DFT results

K2BrI (space group P4/mmm) was studied in DFT (LDA), where its mean atomic volume equals 36.5 Å³/atom.
Hf2RePt (space group P4/mmm) was studied in RPA@r2SCAN, where its formation energy from the elements equals -0.77 eV atom⁻¹.
Within r2SCAN+rVV10, PdNb2S6 (space group C2/m) (+1% uniaxial deformation along [010]) is found to have an average DOS within approximately ±0.2 eV of the Fermi level of 0.123 states/eV per atom.
Within rVV10, C14H24Pb2 (space group C2/m) is found to have a formation energy from the elements of 0.02 eV atom⁻¹.
Within DFT (r2SCAN), D022 VNi3 (space group I4/mmm) is found to have a calculated bandgap energy of 0.00 eV.
Within DFT (r2SCAN), Zr4C2NO (space group P2/m) is found to have a mean atomic volume of 12.6 Å³/atom.
Fe2Ir5Si (space group Pbam) was studied in MACE-MPA-0 (machine-learned potential) (remark: not the ground state; without LO-TO splitting), where its highest optical phonon frequency at Γ equals 354 cm-1.
Cd3Be2STe4 (space group Cm) (+4.5% shear deformation between [010] and [100]) was studied in DFT (r2SCAN), where its hole effective mass (harmonic mean over directions) equals 0.320 mₑ, its strain energy per atom equals 2.872 meV/atom and its shearing stress equals 0.740 GPa.